[r2SCAN] CaO10P2Zn2 (Pbcn): average net Bader charge per Ca atom = 1.67 e, average net Bader charge per Zn atom = 1.40 e, average net Bader charge per P atom = 3.88 e, average net Bader charge per O atom = -1.22 e
[r2SCAN] Gd10S19 (P42/n): average net Bader charge per Gd atom = 1.93 e, average net Bader charge per S atom = -1.01 e
[r2SCAN+rVV10] ZnC2O4·2H2O (C2/c): average net Bader charge per Zn atom = 1.43 e, average net Bader charge per H atom = 0.64 e, average net Bader charge per C atom = 1.75 e, average net Bader charge per O atom = -1.25 e
[r2SCAN] CeRu2Ge2 (I4/mmm): average net Bader charge per Ce atom = 1.58 e, average net Bader charge per Ru atom = -0.60 e, average net Bader charge per Ge atom = -0.19 e
[r2SCAN+rVV10] C6H15SSb (P31c): average net Bader charge per C atom = -0.20 e, average net Bader charge per Sb atom = 1.66 e, average net Bader charge per H atom = 0.03 e, average net Bader charge per S atom = -0.94 e
[r2SCAN+rVV10] beta-copper(I) tetraiodomercurate(II): average net Bader charge per Cu atom = 0.38 e, average net Bader charge per Hg atom = 0.41 e, average net Bader charge per I atom = -0.29 e
[r2SCAN] K4LiO8Rh3 (R-3m): average net Bader charge per K atom = 0.82 e, average net Bader charge per Li atom = 0.91 e, average net Bader charge per Rh atom = 1.46 e, average net Bader charge per O atom = -1.07 e
[r2SCAN+rVV10] Br3CaSbYb2 (P4/mmm): average net Bader charge per Ca atom = 1.47 e, average net Bader charge per Yb atom = 1.46 e, average net Bader charge per Sb atom = -1.90 e, average net Bader charge per Br atom = -0.83 e
[r2SCAN] Li3N4Sr2Ta (Pnnm): average net Bader charge per Li atom = 0.86 e, average net Bader charge per Sr atom = 1.45 e, average net Bader charge per Ta atom = 2.27 e, average net Bader charge per N atom = -1.94 e
[r2SCAN+rVV10] plutonium monotelluride (PuTe) (Fm-3m): average net Bader charge per Pu atom = 1.34 e, average net Bader charge per Te atom = -1.34 e
[r2SCAN] Ge3IrNi4Y2 (P-4m2): average net Bader charge per Y atom = 1.77 e, average net Bader charge per Ni atom = -0.40 e, average net Bader charge per Ir atom = -0.96 e, average net Bader charge per Ge atom = -0.33 e
[r2SCAN] PtSiY (I41md): average net Bader charge per Y atom = 1.85 e, average net Bader charge per Pt atom = -2.22 e, average net Bader charge per Si atom = 0.37 e
[r2SCAN] Ta2W3 (P4/mmm): average net Bader charge per Ta atom = 0.70 e, average net Bader charge per W atom = -0.47 e
[r2SCAN] Cu2Hf2Sn (Cmmm): average net Bader charge per Hf atom = 1.37 e, average net Bader charge per Cu atom = -0.95 e, average net Bader charge per Sn atom = -0.84 e
[r2SCAN] CuMn2Ti3 (P4/mmm): average net Bader charge per Ti atom = 1.10 e, average net Bader charge per Mn atom = -1.05 e, average net Bader charge per Cu atom = -1.21 e
[r2SCAN] B6Co20Mn3 (Fm-3m): average net Bader charge per Mn atom = 0.71 e, average net Bader charge per Co atom = 0.05 e, average net Bader charge per B atom = -0.53 e